Computed values

palmierite-type Ba3Nb2O8 (R-3m) (+1.5% uniaxial strain along [1-100]) was studied in r2SCAN, where its strain energy equals 0.685 meV/atom and its tension-positive uniaxial stress equals 1.014 GPa.
SrMg3 (P63/mmc) (+0.75% biaxial strain in the (0001) plane) was studied in PBE (remark: doubtful), where its strain energy equals 0.320 meV/atom.
Mn2AlB2 MAB phase (-1.2% uniaxial strain along [100]) was studied in CHGNet 0.3.0 (machine-learned potential), where its strain energy equals 0.796 meV/atom and its tension-positive uniaxial stress equals -2.328 GPa.
Y3Au3Sb4 (I-43d) (+1.2% biaxial strain in the (001) plane) was studied in PET-MAD-S 1.6 (machine-learned potential), where its strain energy equals 2.747 meV/atom and its mean in-plane stress σ∥ (positive = tensile) equals 1.521 GPa.
GaAs (-1% biaxial strain in the (001) plane) was studied in MACE-MPA-0 (machine-learned potential), where its strain energy equals 1.313 meV/atom and its mean in-plane stress σ∥ (positive = tensile) equals -0.897 GPa.
Li2AgSb (Cmcm) (+2.4% biaxial strain in the (001) plane, other dimensions held) was studied in LDA, where its strain energy equals 5.491 meV/atom and its mean in-plane stress σ∥ (positive = tensile) equals 1.825 GPa.
Ni3GeSi2 (Pm) (+1% uniaxial strain along [001]) was studied in r2SCAN (remark: doubtful: the k-mesh, or the interpolation on it, may be too coarse), where its strain energy equals 0.458 meV/atom and its tension-positive uniaxial stress equals 0.808 GPa.
ordered W0.5Mo0.5O3 (P4mm) (+1% biaxial strain in the (001) plane) was studied in MACE-MPA-0 (machine-learned potential), where its strain energy equals 3.327 meV/atom and its mean in-plane stress σ∥ (positive = tensile) equals 3.729 GPa.
LaBN2 (P-1) (+1.5% biaxial strain in the (010) plane) was studied in PBEsol, where its strain energy equals 4.049 meV/atom and its mean in-plane stress σ∥ (positive = tensile) equals 3.542 GPa.
Within GFN1-xTB (tight binding), CoNi3GeSi3 (Pm) (+2% biaxial strain in the (010) plane) (remark: doubtful: it relaxed to a cell whose proportions differ from the given one's by over 8%) is found to have a strain energy of 3.842 meV/atom and a mean in-plane stress σ∥ (positive = tensile) of 2.310 GPa.
TaNbV2O10 (Pm) (+1.2% biaxial strain in the (100) plane) was studied in PBEsol, where its strain energy equals 3.921 meV/atom and its mean in-plane stress σ∥ (positive = tensile) equals 3.948 GPa.
Within revPBE, a nanosheet of ordered W0.5Mo0.5S2 (+0.8% uniaxial strain along a shortest lattice vector) is found to have a strain energy of 0.643 meV/atom and a uniaxial membrane stress (negative in compression) of 0.981 N/m.
MgCdZnO3 (P3m1) (+1% biaxial strain in the (0001) plane, other dimensions held) was studied in PBEsol, where its strain energy equals 1.993 meV/atom and its mean in-plane stress σ∥ (positive = tensile) equals 2.394 GPa.
HfGeO4 (Pmn21) (-1.6% biaxial strain in the (001) plane) was studied in PET-MAD-S 1.6 (machine-learned potential), where its strain energy equals 2.098 meV/atom and its mean in-plane stress σ∥ (positive = tensile) equals -1.000 GPa.
NaAg3Li4S4 (P-43m) (-1% biaxial strain in the (001) plane) was studied in PBE, where its strain energy equals 0.998 meV/atom and its mean in-plane stress σ∥ (positive = tensile) equals -0.779 GPa.
CdSnS2 (R3m) (+0.75% uniaxial strain along [1-100]) was studied in PET-OMAD-S+D3(BJ) (machine-learned potential), where its strain energy equals 0.063 meV/atom and its tension-positive uniaxial stress equals 0.170 GPa.
t-ZrO2 (-1% biaxial strain in the (001) plane) was studied in rev-vdW-DF2 (remark: doubtful: the cell isn't fully relaxed), where its strain energy equals 4.123 meV/atom and its mean in-plane stress σ∥ (positive = tensile) equals -5.739 GPa.
Within PET-MAD-S 1.6 (machine-learned potential), Na2Ni2CS (P4mm) (+2% biaxial strain in the (001) plane) (remark: doubtful: it relaxed to a cell whose proportions differ from the given one's by over 8%) is found to have a strain energy of 5.656 meV/atom and a mean in-plane stress σ∥ (positive = tensile) of 2.364 GPa.
Within PBE, KNbO3 (Pm-3m) (+2.25% biaxial strain in the (001) plane, other dimensions held) is found to have a strain energy of 17.50 meV/atom and a mean in-plane stress σ∥ (positive = tensile) of 8.936 GPa.
Within rev-vdW-DF2, SnGeSeTe (Pmn21) (-1% uniaxial strain along [001]) is found to have a strain energy of 0.226 meV/atom and a tension-positive uniaxial stress of -0.228 GPa.
Within PET-MAD-S 1.6 (machine-learned potential), a nanosheet of HfSTe (+2% biaxial strain in its plane) is found to have a strain energy of 8.125 meV/atom and an average in-plane stress (tensile positive) of 1.462 N/m.
luzonite-type Ga0.75Al0.25As (+2.4% biaxial strain in the (001) plane) was studied in PET-OMAD-S (machine-learned potential), where its strain energy equals 7.710 meV/atom and its mean in-plane stress σ∥ (positive = tensile) equals 2.195 GPa.
Within r2SCAN, In6WO12 (R-3) (-0.5% uniaxial strain along [1-100]) is found to have a strain energy of 0.187 meV/atom and a tension-positive uniaxial stress of -0.791 GPa.
Within PET-OMat-S (machine-learned potential), GaAl2N3 (P3m1) (+1% biaxial strain in the (11-20) plane) is found to have a strain energy of 2.798 meV/atom and a mean in-plane stress σ∥ (positive = tensile) of 4.056 GPa.